We ran PBEsol on As2SeO6 (Ccce) and found that its density ρ is 5.226 g cm⁻³, its nearest-neighbor distance averaged over all atoms is 1.811 Å, its cell parameter a is 5.235 Å, its unit-cell edge length b is 14.43 Å, its lattice parameter c is 5.466 Å and its ⟨d⟩ from the As site to its 8 NNs is 2.323 Å.

We ran HLE16 on SnGeSSe (Pm) (+2.25% shear strain between [100] and [001]) and found that its harmonic mean of the directional hole effective masses is 0.829 m0.

We ran BLYP on Al4NSb3 (Cm) and found that its mean density of states in a window of roughly ±0.2 eV centred on E_F is 0.138 states/eV per atom.

We ran rVV10 on NbSn4S6Se4 (P3m1) and found that its mean density of states in a window of roughly ±0.4 eV centred on E_F is 0.230 states/eV per atom.

When AuInGeSe2S2 (C2) (+1.6% uniaxial strain along [100], other dimensions held) is calculated with HSE06, the computed band gap is 1.7 eV.

When the Ga-Mn-Ir compound GaMnIr2 (P4/mmm) (spins up-up-down) is calculated with PBEsol, the magnetic moment per atom is 0.3 Bohr magnetons per atom.

When the lithium scandium bismuth oxide LiSc2BiO6 (R3) (R3 order with 12% unlike pairs) is calculated with MACE-MPA-0 (machine-learned potential), the E_f is -2.4 eV per atom.

We ran r2SCAN+rVV10 on the Hf-Ti-Mo-Pd compound HfTiMoPd (P4mm) and found that its E_f is -0.4 eV per atom.

We ran BEEF-vdW on the Nb-Ni compound NbNi2 (P6_3/mmc) and found that its mean density of states in a window of roughly ±0.4 eV centred on E_F is 1.375 states/eV per atom.

When MnCrF5 (C2/c) is calculated with TPSS, the largest atomic spin magnetic moment is 4.599 μ_B.

We ran HSE06@PBE on InGaSSe (Pmn2_1) (+2% biaxial strain in the (001) plane, other dimensions held) and found that its computed lowest direct bandgap is 2.178 eV.

When the Co-Pt-Cu compound Co2Pt2Cu3 (C2/m) (+1.5% biaxial strain in the (001) plane) is calculated with PBEsol, the largest Cu–ligand distance in the first coordination shell is 2.708 Å and the strain perpendicular to the (001) plane is -1.313 %.

We ran r2SCAN on Nb6Co7 μ phase and found that its mean density of states in a window of roughly ±0.4 eV centred on E_F is 1.115 states/eV per atom, its spin polarisation of the electronic states near the Fermi level is -16.73 % and its largest atomic spin magnetic moment is 1.746 μ_B.

We ran SOGGA11-X on SrMgSCl2 (P2/m) and found that its computed lowest direct bandgap is 6.029 eV.

When W6Mo3Cr3C7N5 (P1) (-0.5% biaxial strain in the (001) plane) is calculated with PBEsol, the cell volume per atom is 10 Å3/atom.

We ran evGW@r2SCAN on the lithium bismuth antimonide Li9BiSb2 (Immm) (+1.5% biaxial strain in the (001) plane) and found that its computed lowest direct bandgap is 1.412 eV.